monoclinic Hg2 Te3 Zn1 (Cc, No. 9)
functional: HSE06+D3
magnetization M: 0.00 μB per atom

GdAlTiO5 (Pbam)
functional: r²SCAN+U
remark: the magnetic order is undecided
magnetization M: 0.00 μB per atom

monoclinic ordered In0.5GaAl0.5O3 (C2/m, No. 12)
functional: PBEsol
magnetization M: 0.00 μB per atom

Sc2Ru3Ga (Cmmm)
functional: r2SCAN
magnetization M: 0.00 μB per atom

tetragonal F1 Lu1 O1 (P4/nmm, No. 129)
functional: r2SCAN
magnetization M: 0.00 μB per atom

spinel-type Li2MoO4
functional: r²SCAN+U
magnetization M: 0.00 μB per atom

cubic Au1 Co15 Mn8 Sn8 (F-43m, No. 216)
functional: r2SCAN
magnetization M: 1.34 μB per atom

triclinic Ag1 Ga7 Gd8 O24 (P1, No. 1)
functional: r2SCAN
remark: the magnetic order is undecided
magnetization M: 0.00 μB per atom

tetragonal Bi1 Ni4 Ta1 (P4/nmm, No. 129)
functional: r2SCAN
magnetization M: 0.00 μB per atom

YCCl (C2/m)
functional: rev-vdW-DF2
magnetization M: 0.00 μB per atom

orthorhombic C1 Te3 Zr5 (Pmm2, No. 25)
functional: r2SCAN
magnetization M: 0.00 μB per atom

orthorhombic Bi2 Mg5 Ni1 O9 (Aem2, No. 39)
functional: PBE0
magnetization M: 0.00 μB per atom